[DFT-PBEsol] Pd5CuP2As2 [Fmm2, no. 42]: DOS near EF (about ±0.4 eV) = 0.613 states/eV per atom, formation energy referenced to the Pmm2 phases of Cu3PAs and Pd3PAs = 12.18 meV/atom
[DFT-r2SCAN] MnP-type CrAs: DOS near EF (about ±0.4 eV) = 0.445 states/eV per atom, spin polarization near the Fermi level = 39.82 %, maximum site-projected spin moment = 2.824 μB; vs measured: ordered moment 1.67 μB (MnP type, for Cr, double-helix order)
[DFT (LDA)] PbFe2BaO6 [P4/mmm, no. 123], F_O defect (6-fold site), 16.7% F substitution: DOS near EF (about ±0.4 eV) = 0.297 states/eV per atom, spin polarization near the Fermi level = -38.84 %, net spin magnetization integrated over the cell = 6.622 μB, maximum site-projected spin moment = 2.738 μB
[MS2] TaWMo2P4 [Amm2], S substituting for P (next to 3 Mo, 1 Ta and 2 W), 25% S: DOS near EF (about ±0.4 eV) = 0.460 states/eV per atom
[rSCAN] epsilon-HfH2: DOS near EF (about ±0.4 eV) = 0.185 states/eV per atom
[rev-vdW-DF2] VTiNbTaO8 [Cm, no. 8]: DOS near EF (about ±0.4 eV) = 0.382 states/eV per atom, spin polarization near the Fermi level = 52.48 %, maximum site-projected spin moment = 1.776 μB
[DFT-PBEsol] Sn3Cu2Au [P-1, no. 2]: DOS near EF (about ±0.4 eV) = 0.354 states/eV per atom
[DFT-PBE] Sn3C5 [P-43m, no. 215]: DOS near EF (about ±0.4 eV) = 0.181 states/eV per atom
[DFT-PBEsol] LaSbRu2O6 [R3, no. 146], N_O defect (next to 2 Ru), 16.7% N substitution (remark: doubtful: the average over energy may be far from the value at the Fermi level itself, and can even change the other way): DOS near EF (about ±0.4 eV) = 0.388 states/eV per atom
[PBE+D3(BJ)] TiZrHfSe6 [P3m1, no. 156], Br_Se defect (site 5 of 6), 16.7% Br substitution: DOS near EF (about ±0.4 eV) = 0.347 states/eV per atom
[PBE+rVV10L] GaCoAgO3 [Pmn2_1, no. 31]: DOS near EF (about ±0.4 eV) = 0.475 states/eV per atom, spin polarization near the Fermi level = -85.60 %, maximum site-projected spin moment = 2.541 μB
[DFT-PBE] MoW2Si6 [C2/m, no. 12]: DOS near EF (about ±0.4 eV) = 0.133 states/eV per atom
[DFT-PBEsol] gamma-TiCu [P4/nmm]: DOS near EF (about ±0.4 eV) = 0.618 states/eV per atom
[SCAN] IrNi3Si4 [Pm, no. 6], Al_Si defect (site 2 of 4), 25% Al substitution: DOS near EF (about ±0.4 eV) = 0.254 states/eV per atom
[DFT-PBEsol] Na3Ba5Cs4 [Amm2, no. 38]: DOS near EF (about ±0.4 eV) = 1.040 states/eV per atom, formation energy referenced to the P63/mmc phases of CsBa2 and CsNa2 = 22.86 meV/atom
[DFT (LDA)] Al4Mg3 [C2/m, no. 12], Zn_Al defect (next to 6 Al and 6 Mg), 3.12% Zn substitution (remark: doubtful: the cells may differ in a second way, such as a distortion that only some of them made, so their differences needn't come from the stated change): DOS near EF (about ±0.4 eV) = 0.405 states/eV per atom
[PBE+D3(BJ)] ZnCu5S4Te2 [P3m1, no. 156], P_S defect (site 3 of 4), 25% P substitution: DOS near EF (about ±0.4 eV) = 0.450 states/eV per atom
[DFT-PBE] Ta5NbFe7 [R3m]: DOS near EF (about ±0.4 eV) = 1.007 states/eV per atom, spin polarization near the Fermi level = -8.32 %, maximum site-projected spin moment = 1.446 μB
[rSCAN] NiCoSi4 [R-3m, no. 166], Ge_Si defect (4-fold site), 25% Ge substitution: DOS near EF (about ±0.4 eV) = 0.196 states/eV per atom
[DFT (LDA)] NiMnP [P-62m, no. 189]: DOS near EF (about ±0.4 eV) = 0.663 states/eV per atom, spin polarization near the Fermi level = -40.01 %, maximum site-projected spin moment = 2.671 μB
[rev-vdW-DF2] PtTiSe2Te2 [P-3m1, no. 164], Br_Te defect, 12.5% Br substitution: DOS near EF (about ±0.4 eV) = 0.609 states/eV per atom, spin polarization near the Fermi level = 15.44 %, net spin magnetization integrated over the cell = 0.944 μB, maximum site-projected spin moment = 0.223 μB
[PBE+D3(BJ)] WVS4 [P-6m2], neutral S vacancy (next to 3 V), 24-atom cell: DOS near EF (about ±0.4 eV) = 0.249 states/eV per atom, net spin magnetization integrated over the cell = 0.000 μB, maximum site-projected spin moment = 0.000 μB
[DFT-r2SCAN] NiCo [P-6m2, no. 187], Au_Co defect, 1 out of 18: DOS near EF (about ±0.4 eV) = 0.978 states/eV per atom, spin polarization near the Fermi level = -69.86 %, net spin magnetization integrated over the cell = 42.98 μB, maximum site-projected spin moment = 1.889 μB
[DFT (LDA)] ZrTiN2 [P4/mmm], neutral Ti vacancy, 32-atom cell: DOS near EF (about ±0.4 eV) = 0.389 states/eV per atom